Calculated properties

r2SCAN+rVV10 run on rhombohedral potassium gold iodide (KAuI2) (space group R-3m) finished: Bader partial charge averaged over K sites = 0.83 e, Bader partial charge averaged over Au sites = 0.01 e, Bader partial charge averaged over I sites = -0.42 e
DFT (r2SCAN) run on K7NaZn2O6 (space group P-1) finished: volume per atom = 18.6 Å³ per atom
DFT (r2SCAN) run on orthorhombic scandium iron boride (ScFe4B2) (space group Cmmm) finished: volume per atom = 10.8 Å³ per atom
r2SCAN+rVV10 run on triclinic rubidium sodium niobium sulfide (Rb2NaNbS4) (space group P-1) finished: C44 = 10.2 GPa, C55 = 9.7 GPa, C66 = 7.8 GPa, C14 = -0.6 GPa, C15 = -1.5 GPa, C16 = -1.3 GPa
r2SCAN+rVV10 run on RbAuBr2 (space group R-3m) finished: average Bader volume per Rb atom = 29.2 Å³, average Bader volume per Au atom = 37.0 Å³, average Bader volume per Br atom = 40.7 Å³
hybrid DFT (HSE06) run on orthorhombic Ca2GeSe4 (space group Ama2) finished: calculated energy gap = 2.51 eV
r2SCAN+rVV10 run on SnGeS4 (space group C2/m) finished: B/G ratio = 1.57, longitudinal sound velocity = 4.15 km s⁻¹, transverse speed of sound = 2.43 km s⁻¹, average sound speed v_avg = 2.70 km s⁻¹, characteristic Debye temperature Θ = 289 K, lower limit of lattice thermal conductivity = 0.65 W/mK
r2SCAN+rVV10 shifted to the HSE06 gap run on rhombohedral CdClF (space group R-3m) finished: refractive index perpendicular to the c axis at 589 nm = 1.80, n_c(589 nm) = 1.76
DFT (r2SCAN) run on orthorhombic intermetallic Ta6NbPt (space group Amm2) finished: formation energy per atom = -0.19 eV atom⁻¹
hybrid DFT (HSE06) run on monoclinic thallium protactinium sulfide (Tl5PaS6) (space group C2/m) finished: calculated energy gap = 0.00 eV
r2SCAN+U run on Li5V(PO4)2F2 (space group P21/c) finished: average Bader volume per Li atom = 3.2 Å³, average Bader volume per V atom = 7.9 Å³, average Bader volume per P atom = 2.7 Å³, average Bader volume per O atom = 15.0 Å³, average Bader volume per F atom = 13.9 Å³
DFT (r2SCAN) run on Rb2TlScF6 (space group R-3) finished: in-plane (ab) electron effective mass = 1.5 mₑ, electron effective mass m_e* along the c direction = 3.6 mₑ
DFT (r2SCAN) run on orthorhombic copper mercury tin sulfide (Cu2HgSnS4) (space group Pmn21) finished: Bader partial charge averaged over Cu sites = 0.55 e, Bader partial charge averaged over Hg sites = 0.57 e, Bader partial charge averaged over Sn sites = 1.51 e, Bader partial charge averaged over S sites = -0.80 e
DFT (r2SCAN) run on orthorhombic Mn3GeC (space group Cmcm) finished: elastic shear modulus = 83.5 GPa, Young modulus = 206 GPa, Poisson's ratio (μ) = 0.23, calculated density = 7.01 g/cm^3, bulk modulus B = 127 GPa, universal elastic anisotropy index = 0.22
r2SCAN+rVV10 run on Cs2KInBr6 (space group P21/c) finished: elastic shear modulus = 5.1 GPa, Young modulus = 13.9 GPa, Poisson's ratio (μ) = 0.37, calculated density = 4.02 g/cm^3, bulk modulus B = 18.0 GPa, universal elastic anisotropy index = 2.8
DFT (r2SCAN) run on monoclinic intermetallic Ti6VMn2 (space group C2/m) finished: maximum integrated spin magnetization within an atomic sphere = 2.90 μB